Simulation summary

Formula, Symmetry, Case, Functional, Remark, Result
TiTaW2, Cmm2, "(010) surface, 6.8 Å film", DFT (PBE), doubtful: it includes the strain energy of another functional's geometry, surface energy 2.7 J/m^2
niobium (Nb), -, "slab cut parallel to the (111) plane, ca. 10 Å thick", DFT (PBEsol), -, "near-Fermi-level density of states (DOS, window half-width ≈ 0.2 eV) 1.296 states/eV per atom"
Al2 As1 P1, P3m1, "Va_Al^0 defect (next to 1 As and 3 P), 36-atom supercell, referenced to the pure elements", DFT (PBE), -, ΔE_f 4.7 eV
cesium aluminate (CsAlO2), Fd-3m, "Va_O^0 defect, 32-atom host supercell", HSE06@PBE, -, computed widest DOS gap near the Fermi level E_F 3.801 eV; computed ε(lowest unoccupied) − ε(highest occupied) 3.801 eV
Ga1 Hg1 In1 Se4, C2, -, PET-OMat-S (machine-learned potential), -, ΔH_mix relative to HgIn2Se4 (I-4) and HgGa2Se4 (I-4) -1.107 meV atom⁻¹
HfZr2TiN4, P2/m, "Mo substituting for Zr (site 2 of 2), 1 in 8", DFT (PBEsol), -, substitution energy E_sub 2.9 eV
N5 Ti3 Zr2, R-3m, "P_N defect (site 3 of 3), P doping level: 6.67%", DFT (PBEsol), -, "near-Fermi-level density of states (DOS, window half-width ≈ 0.4 eV) 0.388 states/eV per atom"
Hf3 O8 Zr1, P-42m, -, DFT (PBEsol), -, heat of formation -3.6 eV/atom
Ge1 S3 Sn4 Te2, Cm, "Va_Sn^0 defect (site 3 of 4), 30-atom supercell, referenced to the pure elements", DFT (PBE), doubtful: it includes the strain energy of another functional's geometry, ΔE_f 0.3 eV
Ba3 Ca1 Cl4 F4, I4mm, -, DFT (PBE), -, conduction-band effective mass 0.63 m_0
CoCu3, C2/c, -, MEAM (force field), -, bulk elastic modulus 158 GPa
Cd2 Hg1 Te3, Pm, "Zn_Cd defect (site 4 of 4), substituted fraction x = 1/8", rev-vdW-DF2, doubtful: it includes the strain energy of another functional's geometry, substitution energy E_sub 0.0 eV